According to r²SCAN on HSE06 geometries, the Mg–H complex (Mg_Al–H_i) in wurtzite AlN (P63mc) (charge +1, spin 1/2, about Cs symmetry, nucleus: Al with 4 N at 1.87 to 1.91 Å, 1.91 Å from the atom with the most spin, mean of 2 alike) has a ²⁷Al quadrupolar coupling constant of 4.75 MHz and an integrated spin magnetization in the atom's Voronoi volume of -0.004 electrons.